Calculations on tetrakis(dimethylamido)hafnium adsorbed on a full inhibitor layer of octylphosphonic acid (bound by OctPO3H2 → PC8H18O3* + ½ H2; 5.7 per nm²) on bare Ru(0001) (1.57 nm² cell) with r²SCAN+rVV10 (remark: not checked against measurements) yield a non-dissociative adsorption energy (negative if bound) of -0.57 eV.
With rev-vdW-DF2//r²SCAN+rVV10, we obtain for HfCl4 adsorbed on a full inhibitor layer of aniline (bound by aniline → aniline*; 1.3 per nm²) on bare Ir(111) (1.59 nm² cell) (remark: not checked against measurements) a non-dissociative adsorption energy (negative if bound) of -2.45 eV.
With RPBE//r²SCAN+rVV10, we obtain for H2O adsorbed on a full inhibitor layer of butanoic acid (bound by nPrCOOH → C4H7O2* + ½ H2; 6.1 per nm²) on clean Cu(111) surface (surface cell area 1.48 nm²) (remark: r2SCAN+rVV10 missed its lab check on layers' densities and losses; includes a rearrangement of the surface) a non-dissociative adsorption energy (negative if bound) of 0.28 eV.
Calculations on HfCl4 adsorbed on a full inhibitor layer of butyltrihydroxysilane (bound by Si(nBu)(OH)3 + OH* → SiC4H11O3* + H2O; 4.2 per nm²), less one molecule per cell, on a-HfO₂ (6.7 OH/nm²) (surface cell area 1.19 nm²) with r²SCAN+rVV10 (remark: not checked against measurements; one patch of a glass that a learned potential made; the reference layer relaxed to a lower form) yield a non-dissociative adsorption energy (negative if bound) of -1.60 eV.
With ωB97M-V//r²SCAN+rVV10, we obtain for HfCl4 adsorbed on a full inhibitor layer of ethanol (bound by EtOH + OH* → C2H5O* + H2O; 3.4 per nm²), less one molecule per cell, on amorphous MoO3 with 4.1 OH per nm² (a model of molybdenum's native oxide) (1.46 nm² cell) (remark: not checked against measurements; one patch of a glass that a learned potential made) a non-dissociative adsorption energy (negative if bound) of -1.37 eV.
Calculations on MoCl5 adsorbed on a full inhibitor layer of ethanol (bound by EtOH → C2H5O* + H*; 5.1 per nm²) on clean C54-TiSi₂(001) (surface cell area 1.57 nm²) with r²SCAN+rVV10 (remark: not checked against measurements; the adsorbed precursor is ionized, so this holds only at about one per cell; the slab has a lower form) yield a non-dissociative adsorption energy (negative if bound) of -1.52 eV.
Calculations on MoO2Cl2 adsorbed on a full inhibitor layer of butanethiol (bound by BuSH + OH* → C4H9S* + H2O; 5.8 per nm²) on (0001) facet of hexagonal La₂O₃ bearing 10.0 hydroxyl (OH) groups per square nanometer (surface cell area 1.20 nm²) with HSE06-D3(BJ)//r²SCAN+rVV10 (remark: not checked against measurements; the slab has a lower form; the surface has many forms, and lower ones may exist) yield a non-dissociative adsorption energy (negative if bound) of -0.35 eV.
With r²SCAN+rVV10, we obtain for dichlorobis(cyclopentadienyl)hafnium adsorbed on a full inhibitor layer of butanethiol (bound by BuSH → C4H9S* + ½ H2; 6.1 per nm²), less one molecule per cell, on clean W(110) surface (surface cell area 1.48 nm²) (remark: not checked against measurements; the reference layer relaxed to a lower form) a non-dissociative adsorption energy (negative if bound) of -0.63 eV.
With r²SCAN+rVV10, we obtain for tricarbonyl(cycloheptatriene)molybdenum adsorbed on a full inhibitor layer of ethanol (bound by EtOH → C2H5O* + ½ H2; 6.7 per nm²), less one molecule per cell, on clean (100) surface of TiN (surface cell area 1.78 nm²) (remark: not checked against measurements) a non-dissociative adsorption energy (negative if bound) of -0.67 eV.
With rev-vdW-DF2//r²SCAN+rVV10, we obtain for (1-ethyl-1,4-cyclohexadiene)(ethylbenzene)ruthenium adsorbed on a-InGaZnO₄ (6.9 OH/nm²) (surface cell area 1.16 nm²) (remark: not checked against measurements; crowded by its periodic images; one patch of a glass that a learned potential made; the slab has a lower form) a non-dissociative adsorption energy (negative if bound) of -1.03 eV.
With rev-vdW-DF2//r²SCAN+rVV10, we obtain for MoO2Cl2 adsorbed on a full inhibitor layer of aniline (bound by aniline → C6H6N* + H*; 2.7 per nm²) on clean NiSi(010) facet (space group No. 62 in the Pnma setting, shortest lattice vector b) (surface cell area 1.13 nm²) (remark: not checked against measurements; the slab has a lower form) a non-dissociative adsorption energy (negative if bound) of -2.50 eV.
Calculations on trihydrido(trimethylamine)aluminium adsorbed on a full inhibitor layer of (dimethylamino)trimethylsilane (bound by SiMe3(NMe2) + H* → SiC3H9* + C2H7N; 0.7 per nm²) on methylated amorphous SiO₂ with 2.8 Si-CH₃/nm² and 1.4 OH/nm² (model of SiOCH) (surface cell area 1.45 nm²) with optB88-vdW//r²SCAN+rVV10 (remark: not checked against measurements; one patch of a glass that a learned potential made; the slab may have a lower form) yield a non-dissociative adsorption energy (negative if bound) of -0.70 eV.
With rev-vdW-DF2//r²SCAN+rVV10, we obtain for AlCl3 adsorbed on a full inhibitor layer of butanethiol (bound by BuSH → C4H9S* + ½ H2; 5.9 per nm²) on clean Mo(110) surface (surface cell area 1.54 nm²) (remark: not checked against measurements) a non-dissociative adsorption energy (negative if bound) of -0.42 eV.
Calculations on MoO2Br2 adsorbed on OH-terminated disordered RuO₂ layer on Ru(0001) at 3.8 OH/nm², modelling native ruthenium oxide (surface cell area 1.57 nm²) with optB88-vdW//r²SCAN+rVV10 (remark: not checked against measurements; includes a change of the surface's moments; its electronic state is in doubt; one patch of a glass that a learned potential made; the adsorbed molecule has a nearly broken bond) yield a non-dissociative adsorption energy (negative if bound) of -1.98 eV.
Calculations on H2 adsorbed on a-Al₂O₃ at 7.2 OH nm⁻² with surface-bound O-Co(C₅H₅)* from the CoCp2 + O-H* ligand-exchange step with cyclopentadiene elimination (surface cell area 1.11 nm²) with optB88-vdW//r²SCAN+rVV10 (remark: not checked against measurements; includes a rearrangement of the surface; its electronic state is in doubt; one patch of a glass that a learned potential made; the precursor's own reaction is doubtful; the slab has a lower form) yield a non-dissociative adsorption energy (negative if bound) of -0.11 eV.
With optB88-vdW//r²SCAN+rVV10, we obtain for tetrakis(dimethylamido)hafnium adsorbed on a full inhibitor layer of octylphosphonic acid (bound by OctPO3H2 + NH2* → PC8H18O3* + NH3; 4.3 per nm²), less one molecule per cell, on a-Si₃N₄ with an areal density of 4.3 per nm² for NH₂ and 4.3 per nm² for NH (surface cell area 1.16 nm²) (remark: not checked against measurements; one patch of a glass that a learned potential made; the reference layer relaxed to a lower form; the slab has a lower form) a non-dissociative adsorption energy (negative if bound) of -0.93 eV.
Calculations on dicarbonyl(cyclopentadienyl)cobalt adsorbed on a full inhibitor layer of (dimethylamino)trimethylsilane (bound by SiMe3(NMe2) → SiC5H14N* + ½ H2; 2.0 per nm²) on bare Co(0001) (1.47 nm² cell) with optB88-vdW//r²SCAN+rVV10 (remark: not checked against measurements) yield a non-dissociative adsorption energy (negative if bound) of -1.62 eV.
With optB88-vdW//r²SCAN+rVV10, we obtain for Si3H8 adsorbed on Si0.5Ge0.5(100)-(2×1), with one H on each dimer atom (1.22 nm² cell) (remark: not checked against measurements; one random arrangement of the alloy) a non-dissociative adsorption energy (negative if bound) of -0.59 eV.
With optB88-vdW//r²SCAN+rVV10, we obtain for HfCl4 adsorbed on Ge(100)-(2×1), with one H on each dimer atom (1.28 nm² cell) (remark: not checked against measurements) a non-dissociative adsorption energy (negative if bound) of -0.63 eV.